{"compound": "Lu2CoAl3", "space_group": "P63/mmc", "method": "DFT (r2SCAN)", "Lu 5d orbital occupancy per atom": 2.2, "occupied Lu 5d band centre relative to E_F [eV]": -2.27, "Lu 4f orbital occupancy per atom": 14, "occupied Lu 4f band centre relative to E_F [eV]": -4.78, "Co 3d orbital occupancy per atom": 7.9, "occupied Co 3d band centre relative to E_F [eV]": -1.77}
{"compound": "Rb2MnCrS4", "space_group": "Fddd", "method": "r2SCAN+rVV10", "Rb 4p orbital occupancy per atom": 6.0, "occupied Rb 4p band center relative to the valence band maximum [eV]": -10.89, "Mn 3d orbital occupancy per atom": 5.3, "occupied Mn 3d band center relative to the valence band maximum [eV]": -2.76, "Cr 3d orbital occupancy per atom": 4.9, "occupied Cr 3d band center relative to the valence band maximum [eV]": -2.75}
{"compound": "MnF3·3H2O", "space_group": "P2_1/c", "method": "r2SCAN+U+rVV10", "Mn 3d orbital occupancy per atom": 4.8, "occupied Mn 3d band center relative to the valence band maximum [eV]": -3.88, "O 2p orbital occupancy per atom": 5.1, "occupied O 2p band center relative to the valence band maximum [eV]": -4.59, "H 1s orbital occupancy per atom": 0.3, "occupied H 1s band center relative to the valence band maximum [eV]": -7.71}
{"compound": "La1 P1 Pd1", "space_group": "I4_1md", "method": "DFT (r2SCAN)", "La 5d orbital occupancy per atom": 2.0, "occupied La 5d band centre relative to E_F [eV]": -2.91, "La 4f orbital occupancy per atom": 0.2, "occupied La 4f band centre relative to E_F [eV]": -2.12, "Pd 4d orbital occupancy per atom": 9.2, "occupied Pd 4d band centre relative to E_F [eV]": -3.71}
{"compound": "Mg1 Pd5 Si2", "space_group": "Immm", "method": "DFT (r2SCAN)", "Pd 4d orbital occupancy per atom": 9.3, "occupied Pd 4d band centre relative to E_F [eV]": -3.71, "Si 3p orbital occupancy per atom": 2.7, "occupied Si 3p band centre relative to E_F [eV]": -4.62}
{"compound": "ordered BaIn0.75Al0.25", "space_group": "Pmm2", "method": "DFT (r2SCAN)", "Al 3p orbital occupancy per atom": 2.7, "occupied Al 3p band centre relative to E_F [eV]": -1.32}
{"compound": "B1 In2 O1 Y6", "space_group": "Fm-3m", "method": "DFT (r2SCAN)", "B 2p orbital occupancy per atom": 2.6, "occupied B 2p band centre relative to E_F [eV]": -1.52, "O 2p orbital occupancy per atom": 4.9, "occupied O 2p band centre relative to E_F [eV]": -5.95}
{"compound": "Ce3Co11B4", "space_group": "P6/mmm", "method": "DFT (r2SCAN)", "B 2p orbital occupancy per atom": 2.6, "occupied B 2p band centre relative to E_F [eV]": -4.06}